C40 MoSi2, -1.2% biaxial strain in the (10-10) plane by GGA-PBEsol -> E(ε) − E(0) 6.319 meV atom⁻¹, direction-averaged in-plane stress σip (positive for tension) -6.492 GPa
AlGe2Sb [I-42d, No. 122], +0.8% biaxial strain in the (001) plane by GGA-PBEsol -> E(ε) − E(0) 0.959 meV atom⁻¹, direction-averaged in-plane stress σip (positive for tension) 0.724 GPa
In2NP [P3m1, No. 156], -0.75% biaxial strain in the (0001) plane by LAK -> E(ε) − E(0) 1.485 meV atom⁻¹, direction-averaged in-plane stress σip (positive for tension) -1.289 GPa
In4Al2NSbAs4 [Pm, No. 6], +1.5% uniaxial strain along [100] by r²SCAN -> E(ε) − E(0) 1.501 meV atom⁻¹, uniaxial stress σ (positive in tension) 1.299 GPa
Ruddlesden-Popper Ba2SnO4 [I4/mmm, No. 139], +1.6% biaxial strain in the (001) plane by r²SCAN -> E(ε) − E(0) 5.030 meV atom⁻¹, direction-averaged in-plane stress σip (positive for tension) 2.957 GPa
W, +1% uniaxial strain along [111] by GFN1-xTB (tight binding) -> E(ε) − E(0) 2.130 meV atom⁻¹, uniaxial stress σ (positive in tension) 3.733 GPa
Ga2Te3 (gallium telluride) [I41md, No. 109], -1.5% biaxial strain in the (001) plane by optPBE-vdW -> E(ε) − E(0) 2.995 meV atom⁻¹, direction-averaged in-plane stress σip (positive for tension) -0.854 GPa
AgHg2InS4 (silver mercury indium sulfide) [I-42m, No. 121], +2% uniaxial strain along [001] by SOGGA -> E(ε) − E(0) 0.742 meV atom⁻¹, uniaxial stress σ (positive in tension) 0.505 GPa
hcp Al [P63/mmc], +3.6% shear strain between [1-100] and [0001] by PET-OMAD-S (machine-learned potential) -> E(ε) − E(0) 0.756 meV atom⁻¹, shearing stress 0.385 GPa
tetragonal BaO2, +4.5% shear strain between [001] and [110] by WC -> E(ε) − E(0) 2.746 meV atom⁻¹, shearing stress 1.217 GPa
Be2SnSiAs4 [I-4], +1.6% biaxial strain in the (110) plane by r2SCAN+rVV10 -> E(ε) − E(0) 5.597 meV atom⁻¹, direction-averaged in-plane stress σip (positive for tension) 2.693 GPa
PbTiO3 (lead titanium oxide) [P21/m, No. 11], +1.5% biaxial strain in the (100) plane by r²SCAN -> E(ε) − E(0) 2.006 meV atom⁻¹, direction-averaged in-plane stress σip (positive for tension) 1.401 GPa
Si4GeSn3 [Pmm2, No. 25], -0.8% biaxial strain in the (010) plane by GFN1-xTB (tight binding) -> E(ε) − E(0) 1.298 meV atom⁻¹, direction-averaged in-plane stress σip (positive for tension) -1.023 GPa
Ba3Sb2O8 [R-3m], -2.4% biaxial strain in the (0001) plane by GGA-PBEsol -> E(ε) − E(0) 6.547 meV atom⁻¹, direction-averaged in-plane stress σip (positive for tension) -2.653 GPa
wurtzite GaP, +1.5% biaxial strain in the (11-20) plane, other dimensions held by PET-OMAD-S (machine-learned potential) -> E(ε) − E(0) 5.287 meV atom⁻¹, direction-averaged in-plane stress σip (positive for tension) 2.704 GPa
GeO2 [Ima2, No. 46], +1% uniaxial strain along [100] by r2SCAN+SOC -> E(ε) − E(0) 0.298 meV atom⁻¹, uniaxial stress σ (positive in tension) 0.512 GPa
InAl2N3 (indium aluminum nitride) [P-3m1, No. 164], +3% uniaxial strain along [1-100], other dimensions held by r²SCAN -> E(ε) − E(0) 12.02 meV atom⁻¹, uniaxial stress σ (positive in tension) 13.11 GPa
HgZnSn2Sb4 (mercury zinc tin antimonide) [I-4, No. 82], +3% shear strain between [110] and [001] by LDA -> E(ε) − E(0) 2.542 meV atom⁻¹, shearing stress 0.835 GPa
SnSi3 [Imm2], +1.6% uniaxial strain along [001] by GGA-PBEsol -> E(ε) − E(0) 2.240 meV atom⁻¹, uniaxial stress σ (positive in tension) 1.908 GPa
Al3NP2 [P-4m2], +1.5% uniaxial strain along [001] by GGA-PBEsol -> E(ε) − E(0) 0.843 meV atom⁻¹, uniaxial stress σ (positive in tension) 1.141 GPa
BaAsF [Cmcm, No. 63], -2% biaxial strain in the (001) plane by r²SCAN -> E(ε) − E(0) 6.712 meV atom⁻¹, direction-averaged in-plane stress σip (positive for tension) -2.283 GPa
ZrSn2S3Se3 [P3m1, No. 156], -1% biaxial strain in the (0001) plane by r2SCAN+D3(BJ) -> E(ε) − E(0) 2.358 meV atom⁻¹, direction-averaged in-plane stress σip (positive for tension) -1.563 GPa
Li3MoO3F3 [R3], +2% biaxial strain in the (0001) plane, other dimensions held by r²SCAN -> E(ε) − E(0) 3.977 meV atom⁻¹, direction-averaged in-plane stress σip (positive for tension) 2.987 GPa
stannite Cu2ZnGeSe4 [I-42m], +1% biaxial strain in the (001) plane by MACE-MPA-0 (machine-learned potential) -> E(ε) − E(0) 0.904 meV atom⁻¹, direction-averaged in-plane stress σip (positive for tension) 0.639 GPa